DFT results

HSE06 with spin–orbit coupling predicts that p-type transport in SrZn2P2 (P-3m1) has a highest power factor over relaxation time (with a coefficient of at least 100 microvolt per K, 300 K) of 6.4 ×10¹⁰ W/(m K² s) and a highest power factor over relaxation time (with a coefficient of at least 100 microvolt per K, 600 K) of 24 ×10¹⁰ W/(m K² s). r2SCAN with spin–orbit coupling gives p-type transport in CuIn4SbS8 (R3m) (remark: The undoped crystal's own electrons and holes change the coefficient by 10 μV/K or more up to 10²⁰ per cm³ at 300 K, up to 10²⁰ at 600 K and up to 10²¹ at 900 K, and the second set's often at heavier doping and lower temperature too. Those values, of which some even have their sign reversed, hang on the gap, and on giving electrons and holes the same relaxation time. r2SCAN usually makes a gap too narrow. HSE06 gives these bands a gap of 0.36 eV) a Seebeck coefficient at 600 K (doping 1e+18 per cm³) of -38 μV/K, a Seebeck coefficient at 600 K (doping 1e+19 per cm³) of -24 μV/K, a Seebeck coefficient at 600 K (doping 1e+20 per cm³) of 113 μV/K and a Seebeck coefficient at 600 K (doping 1e+21 per cm³) of 103 μV/K. r2SCAN+rVV10 predicts that MgSn4Te5 (R-3m) has a mean phonon frequency (Mg) of 157 cm-1, a mean phonon frequency (Sn) of 74 cm-1 and a mean phonon frequency (Te) of 85 cm-1. r2SCAN+rVV10 predicts that Sr2MnAs2 (Ibam) has an isochoric specific heat at 298 K of 0.315 J/(g K). PBEsol with spin–orbit coupling predicts that TiPdPtAu (I-4m2) has a phonon energy below which half of the resistivity at 77 K lies of 15 meV. r2SCAN with spin–orbit coupling predicts that electrons in the conduction band of CuPt-ordered Ga2AsP (R3m) has a Seebeck coefficient at 900 K (doping 1e+18 per cm³) of -651 μV/K, a Seebeck coefficient at 900 K (doping 1e+19 per cm³) of -455 μV/K, a Seebeck coefficient at 900 K (doping 1e+20 per cm³) of -273 μV/K and a Seebeck coefficient at 900 K (doping 1e+21 per cm³) of -131 μV/K. r2SCAN gives Ba3DyRu2O9 (P6_3/mmc) a mean on site force constant (Ba) of 76 N/m, a mean on site force constant (Dy) of 265 N/m, a mean on site force constant (Ru) of 562 N/m and a mean on site force constant (O) of 170 N/m. r2SCAN gives AlVO4 (P-1) a mean on site force constant (Al) of 303 N/m, a mean on site force constant (V) of 812 N/m and a mean on site force constant (O) of 291 N/m. r2SCAN+rVV10 gives As2P (C2/m) (for T = 600 K) a median free path (heat carriers) of 30 nm, a median speed (heat carriers) of 2.3 km/s and a median lifetime (heat carriers) of 11 ps. r2SCAN with spin–orbit coupling gives electrons in the conduction band of AgCuIn2Te2Se2 (C2) (remark: The undoped crystal's own electrons and holes change the coefficient by 10 μV/K or more up to 10¹⁸ per cm³ at 600 K and up to 10¹⁹ at 900 K, and the second set's often at heavier doping and lower temperature too. Those values hang on the gap, and on giving electrons and holes the same relaxation time. r2SCAN usually makes a gap too narrow. HSE06 gives these bands a gap of 0.65 eV) a highest power factor over relaxation time (300 K) of 0.67 ×10¹⁰ W/(m K² s), a highest power factor over relaxation time (600 K) of 2.8 ×10¹⁰ W/(m K² s) and a highest power factor over relaxation time (900 K) of 7.2 ×10¹⁰ W/(m K² s). HSE06 predicts that SnSb4O12 (I4/mmm) has an electronic permittivity of 3.89, a refractive index of 1.97, a birefringence of 0.083, a reflectance below the gap of 0.107 and an electronic polarisability of 25.4 Å³ per formula unit. r2SCAN+U predicts that BiFeSbO6 (P-3) has a rms displacement along one axis at 0 K (Bi) of 0.029 Å, a rms displacement along one axis at 0 K (Fe) of 0.039 Å, a rms displacement along one axis at 0 K (Sb) of 0.029 Å and a rms displacement along one axis at 0 K (O) of 0.055 Å.